DFT results

Formula & Symmetry & Theory & Remark & E_mix (ref. Fe4PdNi5 and Mn4PdNi5, both Pmmm) [meV atom⁻¹] \\
\hline
orthorhombic Mn-Fe-Pd-Ni compound MnFe3PdNi5 & Pmm2, no. 25 & SevenNet-l3i5 (machine-learned potential) & doubtful: the cell and its end members may not have kept one structure & 7.950 \\